First-principles data

formula & space group & system & theory & remark & result \\
\hline
bare rutile SnO2(110) after adsorption of 9.3 H per nm² & - & reaction H(g) → H(surface), 1.29 nm² cell & RPBE//r²SCAN+rVV10 & not checked against measurements; a rebuilt layer, which a real surface needn't reach; sensitive to the slab's thickness & mean reaction energy (from zero up to this coverage) -2.88 eV \\
ZB GaAs & - & S(As)–V(Ga) complex, net spin 1 μB at charge -1 and 0 μB at charge -2 & DFT-HSE06 & such energies were too low in their lab check & vertical emission energy if radiative (electron capture at charge -1) 0.70 eV; vertical photoionization energy (electron release from charge -2) 1.00 eV; vertical emission energy if radiative (hole capture at charge -2) 0.35 eV; vertical photoionization energy (hole release from charge -1) 0.65 eV \\
amorphous indium gallium oxide with an atomic In:Ga ratio of 1:1 & - & Ga atom (bonded to 5 O; 3.72 Å from the defect) at an O vacancy holding two H (charge +2; as one H on metal and a hydroxyl; the missing O was bonded to 2 In and 2 Ga; nearest metals Ga at 2.0 Å, In at 2.3 Å, Ga at 2.3 Å, In at 3.0 Å and In at 3.3 Å) & LAK on r²SCAN geometries & such values missed their lab check; a learned potential made the glass; the sign means little, as η is near 1 & quadrupole coupling C_Q of ⁷¹Ga -6.7 MHz \\
a 5-atom In cluster on β-Si3N4(10-10) with 4.5 NH2 and 4.5 NH per nm² & - & lowest form found, unreacted with the surface & DFT-PBEsol & the same calculation in r2SCAN+rVV10 missed its lab check; may include a change of the surface itself & energy to detach one atom as an isolated adatom 0.93 eV \\
Ag substituted for one Si atom 5.4 Å below the Si-terminated C49-TiSi2(021) surface & - & axes a < c < b & BEEF-vdW on rescaled rev-vdW-DF2 geometries & the same calculation in rev-vdW-DF2 missed its lab check on pure metals; the real surface would probably be partly covered by its own adatoms & substitution energy (Ag taken from solid Ag, Si returned to solid Si) 1.87 eV \\
elementary step SiH3Cl* → SiH2Cl* + H* on CoSi2(111) (Si termination) with CO pre-adsorbed at 3.6 per nm² & - & 1.12 nm² cell & optB88-vdW//rev-vdW-DF2 & the same calculation in rev-vdW-DF2 missed its lab check on clean surfaces' barriers; DFT didn't follow the whole path; the clean surface's value is doubtful; it binds differently on the clean surface & energy of the transition state less that on the clean surface, both relative to the gas 0.42 eV \\
cristobalite-like GeSe2 & I-42d & Li(i) center & DFT-HSE06 & - & distance from the Li atom to its nearest neighbour, Se (charge +1) 2.54 Å \\
amorphous In-Ga-Zn-O (In:Ga:Zn = 1:3:2) & - & O atom (neighbours Ga at 1.85 Å (which has 4 O), Ga at 1.90 Å (4 O), Zn at 1.92 Å (4 O); 2.28 Å from the defect) at an O vacancy (charge 0; the missing O was bonded to 1 In, 1 Ga and 2 Zn; nearest metals In at 1.5 Å, Zn at 1.8 Å, Ga at 2.0 Å, Zn at 2.5 Å and Ga at 3.6 Å), 1 eV broadening, energy scale calibrated to ZnO's measured peak & LAK with a full core hole on r²SCAN geometries & such values missed their lab check; a learned potential made the glass & onset of the O K-edge absorption (where the cross-section reaches 0.25 Mb) 532.22 eV; centroid of the O K-edge absorption (over 528 to 548 eV) 538.58 eV; peak energy of the O K-edge absorption (1st of 3 peaks) 534.1 eV; peak energy of the O K-edge absorption (2nd of 3 peaks) 535.4 eV; peak energy of the O K-edge absorption (3rd of 3 peaks) 541.7 eV \\
SiO2(101) (α-cristobalite) with 4.9 Si-H per nm² & - & C atom (in C5H9O2; bonded to H and 2 C) of reacted acetylacetone (enol) (turned into C5H9O2 (with H from the slab, on Si)), coverage 0.61 per nm² & r²SCAN ΔSCF on r²SCAN+rVV10 geometries & its lab check passed, but had no case like this; other products may be lower & core-level C 1s binding energy (from the vacuum level of the adsorbate-free surface, calibrated to one measured line) 289.17 eV \\
monoclinic HfO2 & P2_1/c & C(O)–Ca(Hf) complex, charge -1, spin 1/2, on the O site with 3 Hf at a mean 2.08 Å, about C1 symmetry, nucleus: Hf with 7 O at 2.04 to 2.23 Å, 3.11 Å from the atom with the most spin & DD-PBE0 on HSE06 geometries & - & net spin on the atom (in its Voronoi cell) 0.010 electrons \\
dissociation of adsorbed Co(CO)4 into adsorbed Co(CO)3 and CO on mixed Co/Si-terminated CoSi(100) precovered with 20.5 cobalt atoms per nm² & - & 1.17 nm² cell & rev-vdW-DF2 & - & Co-C distance in the transition state (breaking bond) 2.32 Å; magnitude of the transition state's imaginary frequency (rigid slab) 94 cm-1; net Bader charge on the adsorbate in the transition state -1.54 e; zero-point correction to the forward barrier -0.01 eV \\
HfS2 & P-3m1 & 1T polytype, in shear on (0001) along [2-1-10], other stresses relaxed & rev-vdW-DF2 & not checked against measurements; the indices depend on the axes' setting, which may be turned 180° about c from the usual one & engineering shear strain at the peak stress 8.7 % \\
bixbyite In2O3 & Ia-3 & C on O's site next to interstitial H, charge 0, spin 1/2, about C1 symmetry, nucleus: O with 4 In at 2.15 to 2.24 Å, 2.94 Å from the atom with the most spin & DFT-HSE06 & this charge is never the stable one & isotropic ¹⁷O hyperfine coupling a -38.6 MHz; axial ¹⁷O hyperfine coupling b (A∥ = a + 2b) -14.6 MHz; quadrupole coupling eQVzz/h of ¹⁷O -1.28 MHz; field-gradient asymmetry η 0.57; net spin on the atom (in its Voronoi cell) 0.088 electrons; net s spin on the atom (in its PAW sphere) 0.005 electrons \\
initially bare W(110), after adsorbing 1.2 N per nm² & - & reaction N(g) → N(surface), 0.85 nm² cell & r²SCAN+rVV10 & this method missed its lab check & mean reaction energy (from zero up to this coverage) -6.95 eV \\
monoclinic InGaZnO4 & P2/m & Hf(In)–V(Ga) complex, with its cations ordered, on the In site with 6 O neighbours at a mean 2.19 Å, net spin 1 μB at charge +1 and 2 μB at charge 0, in a metastable form at charge +1 & HISS & may be a broken-symmetry spin state; one charge is never the lowest (negative U); such values missed their lab check & relaxation energy (charge +1, from the geometry of charge 0) 1.15 eV; Huang Rhys factor (charge +1, from the geometry of charge 0) 36; effective phonon energy (charge +1, along the +1/0 configuration coordinate) 28 meV; relaxation energy (charge 0, from the geometry of charge +1) 1.37 eV; Huang Rhys factor (charge 0, from the geometry of charge +1) 39; effective phonon energy (charge 0, along the +1/0 configuration coordinate) 31 meV \\
reactant complex of the gas-phase abstraction Rh(EtCp)(chd) + CH3 → Rh(cyclo[C(CHCH3)CHCHCHCH])(chd) + CH4 & - & doublet; chd: 1,3-cyclohexadiene & ωB97X-D3(BJ) & - & entropy at 298 K and 1 bar relative to the separated reactants -107.9 J/(mol K); total Hirshfeld charge on the first reactant's atoms 0.00 e; net spin population on the first reactant's atoms 0.03 \\